DFT results

## TiSnSSe3 (Cm, no. 8), two-dimensional (2D) nanosheet, 3 layers
DFT-LDA results
vacuum work function: 5.9 eV

## Mg4SiGe (P4/mmm), neutral Ge vacancy, 24-atom cell
DFT (PBEsol) results
remark: doubtful: a missing or small moment may come from starting with too little spin, or none
total magnetization of the cell: 0.000 Bohr magnetons
maximum site-projected spin moment: 0.000 Bohr magnetons

## VCoAg (Imm2, no. 44)
DFT (PBE) results
remark: doubtful
bulk modulus B_0: 149 GPa

## GeSiO4 (P2_1, no. 4), neutral V_O center (site 2 of 4), 24-atom cell
DFT (PBEsol) results
average outward relaxation of the first-neighbor shell around the defect: -0.275 Å
maximum host-atom displacement: 0.374 Å

## lautite (CuAsS), (010) slab, 7.7 Å film
DFT (PBE) results
vacuum work function: 5.0 eV

## Si5C (I-4m2, no. 119), neutral V_C center, 30-atom cell
DFT (PBEsol) results
density of states within about 0.4 eV of the Fermi energy: 0.151 states/eV per atom

## AuAg3 (P-6m2, no. 187), Pt_Au center, 25% Pt
r2SCAN meta-GGA results
remark: doubtful
density of states within about 0.4 eV of the Fermi energy: 0.285 states/eV per atom

## Hf2SiGeO8 (Immm, no. 71)
RPBE results
effective mass of electrons: 0.40 m_0

## TiP-type zirconium monoarsenide, Pb_As center (site 2 of 2), 1 in 16
DFT (PBE) results
substitution energy E_sub: 2.2 eV

## Z-phase NbCrN, neutral Cr_Nb center, 24-atom cell
DFT (PBE) results
average outward relaxation of the first-neighbor shell around the defect: -0.052 Å
maximum host-atom displacement: 0.064 Å

## Au2Ag3Cu3 (P4mm, no. 99), Cd_Au center (next to 4 Ag and 8 Cu), 1 in 8
WC results
remark: doubtful: it includes the strain energy of another functional's geometry
substitution energy E_sub: 0.1 eV

## A15 Mo3Os, Ru_Os center, 1 in 8
SevenNet-l3i5 (machine-learned potential) results
substitution energy E_sub: 0.1 eV

## (11-20)-oriented HgCdSTe surface (P3m1, no. 156), 8.7 Å film
CHGNet 0.3.0 (machine-learned potential) results
surface energy σ: 0.1 J/m2

## (001)-oriented C54-titanium disilicide surface, 12.7 Å film
revPBE results
vacuum work function: 3.6 eV
lab value: TiSi2 (Fddd): work function = 3.95 eV

## (001)-oriented FeNi2 surface (I4/mmm, no. 139), 15.9 Å film
DFT (PBE) results
magnetic moment per atom: 1.3 Bohr magnetons per atom

## α-bismuth selenide, two-dimensional (2D) nanosheet, 1 layer
r2SCAN+rVV10 results
electron affinity: 5.0 eV